DFT results

According to PBEsol on HSE06 geometries, boron-site beryllium paired with boron-site beryllium in h-BN (P6₃/mmc) (at the measured lattice, charge 0, spin 1, about C1 symmetry, nucleus: N with 2 B at 1.42 to 1.43 Å and 1 Be at 1.60 Å, 2.54 Å from the atom with the most spin) has an isotropic hyperfine parameter A_iso of ¹⁴N of 7.85 MHz, an axial part b of the ¹⁴N hyperfine interaction (A∥ = a_iso + 2b) of 4.94 MHz, a ¹⁴N nuclear quadrupole coupling constant of -1.35 MHz and a ∫(ρ↑ − ρ↓) dV over the atom's Voronoi cell of 0.193 electrons.
According to HSE06, an interstitial of Si within the atomic layer of free-standing single-layer WSi₂N₄ (remark: such values missed their lab check) has a charge-state transition level (+/2+) referenced to the VBM of -0.44 eV, a charge-state transition level (+/2+) under the CBM of 3.08 eV and a (+2/+1) charge transition level relative to the vacuum level of -5.93 eV.
At the r2SCAN molecular dynamics level, one impact of a neutral 50 eV Ar atom on Si(100)-(2×1), with one Br on each dimer atom (incident along the normal, aimed at a point 0.1 Å from the highest Si atom, on a line that passes 0.77 Å from Br 2.1 Å above the top and 0.10 Å from Si at the top, slab at 0 K, depths below the host's highest atom, negative above it) (remark: one trajectory, not a mean) shows a distance of the incident particle from the nearest target atom 0.8 fs into the simulation of 3.85 Å, a distance of the incident particle from the nearest target atom 5 fs into the simulation of 3.22 Å, a distance of the incident particle from the nearest target atom 9.2 fs into the simulation of 2.60 Å, a distance of the incident particle from the nearest target atom 13.5 fs into the simulation of 2.00 Å, a distance of the incident particle from the nearest target atom 18.2 fs into the simulation of 1.51 Å and a distance of the incident particle from the nearest target atom 20.7 fs into the simulation of 1.45 Å.
According to HSE06 on r2SCAN geometries, Be_Si substitutional defect at a 90° Shockley partial with Si core in cubic SiC (F-43m) (Burgers vector 1/6⟨112⟩, line along ⟨110⟩, glide plane (111), core structure: glide set, with the double-period reconstruction, one defect per 12.3 Å of line) (remark: the same calculation in r2SCAN missed its lab check in Si) has a defect–dislocation interaction energy at EF = Eg/2 above the VBM, attraction counted as positive, charge 0 at the core and -1 in bulk of 3.06 eV and a dislocation binding energy of the defect with charge 0, positive if attractive of 3.92 eV.
At the r2SCAN level, Zn at the fcc Rh Σ7 (321)[-111] symmetric tilt GB (solute coverage of one atom per 0.81 nm²) (remark: not checked against measurements; the host has moments that may be an artifact) shows a solute segregation energy at the fracture surface, lowest-energy site of both surfaces, relative to a substitutional site in bulk Rh (negative means attraction to the surface) of -0.91 eV.
According to PBEsol, randomly placed Sn atoms on Ir sites in Ir (Fm-3m) (5.8 per 100 lattice sites) has an rms displacement u_rms of atoms from their lattice sites of 0.05 Å and a largest eigenvalue of the strain tensor relative to the volume-matched perfect crystal, in any cell, accurate to within 2 points of 0.1 %.
According to PBEsol on HSE06 geometries, gallium-site lithium paired with gallium-site calcium in GaN (charge -2, spin 1/2, about Cs symmetry, nucleus: N with 2 Ga at 1.90 Å, 1 Li at 2.07 Å and 1 Ca at 2.19 Å, with the most spin) has an isotropic hyperfine parameter A_iso of ¹⁴N of 19.6 MHz, an axial part b of the ¹⁴N hyperfine interaction (A∥ = a_iso + 2b) of 28.0 MHz, a ¹⁴N nuclear quadrupole coupling constant of 3.07 MHz and a ∫(ρ↑ − ρ↓) dV over the atom's Voronoi cell of 0.614 electrons.
According to harmonic transition-state theory on r2SCAN+rVV10//rev-vdW-DF2, SiBr₃CH₃* dissociation into SiBr₃* + CH₃* on ScSi(010) with a mixed Sc/Si termination (c < a < b) (remark: the same calculation in rev-vdW-DF2 missed its lab check on barriers; it probably has a faster way to split; only an estimate, as no saddle converged; a reactant or product has no intact minimum) has a log10 kb (s⁻¹ per site, unit coverages) at 300 °C of 3.0.
According to ωB97M-V//ωB97X-D3(BJ), gaseous PtMe3(NH2)⁻ (anion of: amidotrimethylplatinum) has a spin multiplicity of the lowest electronic state of 2.
According to LAK on r2SCAN geometries, a metal with a share of the trapped electrons at interstitial H (charge -1; with two electrons trapped on metals) in a-In–Ga–Zn–O with cation ratio In:Ga:Zn = 2:3:1 (remark: such values missed their lab check, which had only other elements; a learned potential made the glass; some sites may ionize in a larger cell; some sites aren't minima in HSE06; some sites include a lasting rearrangement of the glass; most sites are probably less stable than at charge +1) has a site-averaged magnitude of C_Q for ¹¹⁵In (33 sites with In in that position) of 284 MHz, a ¹¹⁵In nuclear quadrupole coupling constant C_Q (absolute value, minimum over 33 indium sites) of 133 MHz, a largest absolute ¹¹⁵In quadrupole coupling constant C_Q among 33 sites where the atom is In of 512 MHz, a standard deviation (1σ) of the magnitude of the ¹¹⁵In quadrupolar coupling constant C_Q over 33 In sites of 87 MHz, a mean magnitude of the ¹¹⁵In quadrupolar coupling constant C_Q over the 7 sites coordinated by 3 O of 297 MHz and a mean magnitude of the ¹¹⁵In quadrupolar coupling constant C_Q over the 22 sites coordinated by 4 O of 285 MHz.
According to PBEsol ΔSCF on r2SCAN+rVV10 geometries, a surface O atom (bonded to H and Ga, and to Sn of the adsorbate; donating an H bond to O; 0.4 Å below the adsorbate-free surface's top heavy atom; one of 2 alike) beside the adsorbed product of the step O-H* + O-Sn(NMe2)3* → (O)2Sn(NMe2)2* + HNMe2 (earlier: Sn(NMe2)4 binds at O-H and loses NMe2 as HNMe2) on hydroxyl-covered β-Ga₂O₃(010) slab with 5.8 terminal and 5.8 bridging OH per nm² of surface (coverage = 0.73/nm2) (remark: its lab check passed, but had no case like this; the product may have lower forms) has an O 1s binding energy (referenced to the vacuum level of the adsorbate-free surface, calibrated to one measured line) of 536.73 eV and a ΔEB(O 1s) relative to the substrate line of 0.96 eV.
According to r2SCAN + T-matrix and Boltzmann transport, arsenic-site tin in InAs (defect conc. 1E20/cm3, q = +1, 2 unpaired e⁻, excl. free-carrier scattering) (remark: this method missed its lab check on dopants that give free carriers; leaves out scattering by the defect's spin or reorientation; rough, as its electronic state depends on the k-points; the host's gap nearly or wholly closes in this functional; sensitive to a small gap between the defect's levels) has an avg. phonon-defect scattering rate (ΔM only, f = 0.5 THz) of 0.0096 ns⁻¹, an avg. phonon-defect scattering rate (ΔM only, f = 1 THz) of 0.29 ns⁻¹, an avg. phonon-defect scattering rate (ΔM only, f = 1.5 THz) of 4.3 ns⁻¹ and an avg. phonon-defect scattering rate (ΔM only, f = 2 THz) of 2.0 ns⁻¹.
According to r2SCAN, Mn at the coincidence interface of Rh(111) with N-terminated WC-type TaN(0001) (one solute atom per 1.00 nm², matched at 16:13 surface cells, rotated by 13.9°, TaN strained by 1.5% and 1.5%) (remark: this method missed its lab check; an idealized interface, with no sites tried inside the TaN; the host has moments that may be an artifact; the fracture surfaces are metastable) has a Rice-Wang strengthening energy per solute atom (positive = strengthening, negative = embrittling), solute remaining on the TaN surface of 0.04 eV and a W_sep(segregated) − W_sep(clean) per unit area, solute on the TaN fracture surface of 0.01 J/m².
According to transition-state theory on r2SCAN+rVV10, a single Ag adatom on Cu(110) under 3% of biaxial compression (remark: not checked against measurements; the prefactor is assumed, and may be tenfold off) has an exchange rate per path with a surface atom at 25 °C of 7.6e+06 s⁻¹, an exchange rate per path with a surface atom at 100 °C of 9.1e+07 s⁻¹, an exchange rate per path with a surface atom at 250 °C of 1.5e+09 s⁻¹ and an exchange rate per path with a surface atom at 400 °C of 7.3e+09 s⁻¹.
According to r2SCAN+rVV10, an orthorhombic (Pca2_1) Hf₀.₅Zr₀.₅O₂(001) ferroelectric capacitor with Ta-terminated TaN(111) electrodes at zero bias (8 cation planes thick, ordered alloy, rock-salt TaN strained to fit the film, abrupt single-domain model, polarization counted from cubic fluorite, with 1/2 N added for each outermost cation at its top interface, polarized toward the top interface, planes counted from the interface that the polarization points away from) (remark: not checked against measurements; an electrode reconstructed; the film became distorted at an interface) has a mean QTAIM charge of the cations in cation plane 1 of 2.29 e, a mean QTAIM charge of the cations in cation plane 2 of 2.66 e, a mean QTAIM charge of the cations in cation plane 3 of 2.67 e, a mean QTAIM charge of the cations in cation plane 4 of 2.67 e, a mean QTAIM charge of the cations in cation plane 5 of 2.67 e and a mean QTAIM charge of the cations in cation plane 6 of 2.61 e.
At the HSE06 level, Sb on Si's site near the interface of SiO2 on Si(001) (model 3) (1.2 Å into the amorphous SiO2 from interface 2, at a site bonded to 4 O) (remark: one site in one model) shows a total spin magnetic moment (q = +1) of 0.00 μB, a d(Sb–O), shortest bond of the Sb atom, q = +1 of 1.899 Å and an IAO partial charge on Sb (charge state +1) of 1.61 e.
At the PW6B95-D3(BJ)//ωB97X-D3(BJ) level, the pre-reactive complex for the oxidative addition reaction RhH(CO)₃ + H₂S → RhH₂(SH)(CO)₃ in the gas phase (2S+1 = 1) (remark: not checked against measurements) shows a H − H(separated reactants) at 298 K of -18.8 kJ/mol.
According to PBEsol on rescaled r2SCAN geometries, a freestanding 0.57 nm thick membrane with (001) surface orientation, made of tetragonal TaP (I4₁md) (4-atomic-layer asymmetric slab, ordered F adsorption on the Ta-terminated top side at 9 × 10¹⁴ atoms/cm², 300 K, conduction along the high-conductance in-plane <100> axis) (remark: not checked against measurements; for the clean film: functionals differ widely on its moments) has a ballistic conductance normalised by that of the bare film for the same transport direction of 1.04.
According to r2SCAN molecular dynamics, a recoil event initiated on the selenium sublattice of WSe₂ (2H phase, W coordination 3, 150 atoms, 0 K, r2SCAN+rVV10 a and c, Miller-Bravais recoil direction [-0.18 -0.82 1 0.12], 50° from the nearest bond, impact parameter 0.8 Å relative to the W atom 4.1 Å ahead, one trajectory, recoil energy 51.4 eV) has a number of selenium vacancies remaining of 1, a number of tungsten vacancies remaining of 0.00, a number of displaced atoms remaining (interstitial, off-site or antisite) of 1, a N_repl (same-species replacements) of 1 and a final PKA displacement of 3.2 Å.
According to PBE0-D4//rev-vdW-DF2, the sublimation Zn2(C9H18NO)2(Et)2(s) → Zn2(C9H18NO)2(Et)2(g) (C9H18NO has SMILES CC1(C)CCCC(C)(C)N1[O-]) (molecular crystal, sp. gr. P-1, primitive cell with 1 formula unit, fully ordered model (real crystal disordered)) (remark: the same calculation in rev-vdW-DF2 missed its lab check on differences between like compounds) has an energy of sublimation in the static-lattice approximation of 120.5 kJ/mol, an enthalpy change on sublimation at 298 K of 117.3 kJ/mol and a D4 vdW part of the vibrationless sublimation energy of 144.7 kJ/mol.
At the r2SCAN level, Te-doped GaAlAs₂ (P-4m2, 3.12% of As sites substituted, 6.8×10²⁰ cm⁻³) (chemically ordered alloy, periodic neutral impurities, r2SCAN lattice of the undoped host, spin-orbit coupling neglected) (remark: the same calculation in HSE06 missed its lab check) shows a calculated doped-minus-undoped band gap difference using the host-like band edges of 0.009 eV.
According to LAK ΔSCF on r2SCAN geometries, an O atom (neighbours Zn at 2.00 Å (which has 5 O), Zn at 2.02 Å (5 O), Zn at 2.06 Å (4 O), Zn at 2.17 Å (5 O), In at 2.17 Å (6 O)) in a-InZnO (In:Zn = 1:5) (defect-free quenched configuration #3) (remark: not checked against measurements; a learned potential made the glass) has an O 1s core-level shift (CLS) from the mean O binding energy in the pristine film of -0.68 eV.
According to r2SCAN, an O atom (of a hydroxyl; neighbours In at 2.20 Å (which has 5 O), In at 2.27 Å (4 O), In at 2.27 Å (6 O); H at 1.028 Å; 1.03 Å from the defect) at interstitial H (charge -1; as a hydroxyl; nearest metals In at 2.5 Å, In at 2.6 Å, In at 2.8 Å, In at 2.9 Å and In at 3.3 Å) in amorphous In2O3 (remark: not checked against measurements; a learned potential made the glass; it may ionize in a larger cell; metals trap two of the electrons, and in HSE06 such forms are almost never as stable as charge +1; without the cell's charged background, about 0.2 eV higher per unit of positive charge; with the core hole its sign may differ) has an initial-state O 1s core-level shift (CLS) from the mean O binding energy in the defect-free film of 0.47 eV and an initial-state O 1s core-level shift (CLS) from the same atom's binding energy in the pristine structure of 0.24 eV.
At the HSE06 level, interstitial O near the Si(001)/HfO₂ interface (0.6 Å into the Si from interface 2, the lower (001) face of Si against HfO2, bonded to 2 Si at charge 0, bonded to 1 Hf + 1 Si at charge -2) (remark: one site in one model; one charge is only metastable; its rebonding leaves an atom further out short of a bond; its depth differs with its charge; this method missed its lab check) shows an Et − Ev (0/-2), Si of 1.42 eV, a (0/-2) charge transition level below the CBM of Si of -0.29 eV, an E(0/-2) − EV, with EV of amorphous HfO₂ of 4.28 eV and an E_CBM(a-HfO₂) − ε(0/-2) of 1.27 eV.
At the r2SCAN on r2SCAN+rVV10 geometries level, the adsorbed product of the step SiCl3* → SiCl2* + Cl* (earlier: Si2Cl6 dissociates at its bond to SiCl3; SiCl3 = trichlorosilyl) on clean Ge(100)-p(2×2) with buckled dimers (coverage = 0.78/nm2) (remark: the product may have lower forms) shows a vacuum level (VL) shift due to the adsorbate, referenced to the adsorbate-free surface of 0.49 eV.
At the ωB97M-V//ωB97X-D3(BJ) level, the gas-phase protolysis SiH(N(CH3)2)3 + HBr → SiHBr(N(CH3)2)2 + HN(CH3)2 shows a molar reaction enthalpy ΔrH at T = 298 K of -35.0 kJ/mol, a Gibbs free energy of the products relative to the reactants at 100 °C and 1 bar of -49.1 kJ/mol, a Gibbs free energy of the products relative to the reactants at 200 °C and 1 bar of -52.8 kJ/mol, a Gibbs free energy of the products relative to the reactants at 300 °C and 1 bar of -56.4 kJ/mol and a Gibbs free energy of the products relative to the reactants at 400 °C and 1 bar of -59.9 kJ/mol.
According to r2SCAN, copper in an interstitial position paired with hafnium-site barium in monoclinic HfO₂ (charge -3, atom: O with 1 Cu at 1.98 Å, 2 Hf at 2.03 to 2.11 Å, 1 O at 2.55 Å and 1 Ba at 2.59 Å, 2.0 Å from the defect) has a QTAIM atomic charge of O in the ground state of -1.26 e and a Bader charge difference Δq of O (defective minus pristine crystal) of 0.04 e.
According to ωB97M-V//ωB97X-D3(BJ), the gas-phase dissociation Si(OMe)3(Me-amd) → Si(OMe)2(Me-amd) + OCH3 (Me-amd: N,N'-dimethylacetamidinato) (remark: not checked against measurements) has a bond dissociation energy (BDE) at 0 K of 4.71 eV.
According to HSE06-D3(BJ)//r2SCAN+rVV10, the reaction (O)2GaMe* + H2O → (O)2Ga(OH)* + CH4 (co-reactant's ligand exchange; following O-H* + GaMe3 → O-GaMe2* + CH4 and then O-H* + O-GaMe2* → (O)2GaMe* + CH4; the grafted Ga is bonded to two O of the surface) on amorphous SiO2 with 4.1 OH per nm² (1.45 nm² cell) (remark: one patch of a glass that a learned potential made) has a calculated pre-reaction bandgap of the thin slab with surface states included of 6.94 eV, an E_HOMO (slab, vs. vacuum, before reaction) of -8.50 eV, a lowest unoccupied eigenvalue of the slab prior to the step (E_vac = 0) of -1.56 eV, a calculated gap between the highest occupied and lowest unoccupied levels of the thin slab at the transition state (surface states included) of 6.86 eV, a calculated electronic gap of the thin slab model with its surface states following the reaction and release of any volatile product of 7.06 eV and a post-reaction HOMO level of the slab relative to E_vac (any gaseous by-product removed) of -8.99 eV.
According to LDA, Pca2₁ Hf₀.₅Zr₀.₅O₂ with 3.12% Sc on cation sites and 1.56% F on anion sites (zero stress, one Zr₁₆Hf₁₅ScO₆₃F special quasirandom structure (SQS)) (remark: not checked against measurements) has a calculated electronic band gap (counting any defect levels) of 4.03 eV.
According to r2SCAN-D4/SMD//B3LYP-D4, the cleavage of the Ge–Si bond by aqueous HF₂⁻ in the Ge(SiH₃)(OH)F-SiH₃ cluster model of SiGe (3 additional explicit waters, etchant concentration 1 mol/L, associative mechanism, alternative to the lowest-energy path located) (remark: this method missed its lab check; rough, as a constrained structure stands in for a saddle; ωB97M-V's barriers for Ge and SiGe are far above those from measured etch rates) has a free energy of activation ΔG_act (25 °C, max. rise from reactants or any prior minimum) of 128.5 kJ/mol.
At the r2SCAN + Landauer transport level, Cu on the Co site at the Σ3 (112)[1-10] symmetric tilt GB in CaF₂-type CoSi₂ (areal solute density 0.96 atoms/nm²) (remark: this method missed its lab check on pure metals' clean boundaries; may not be converged) shows an impurity-induced excess boundary resistance (resistance × area) of -0.010 fΩ m², an areal resistance of 1.70 fΩ m², an average electron reflection coefficient of 57.9 % and a conductance per area from the Landauer formula of 0.3414 ×10¹⁵ S/m².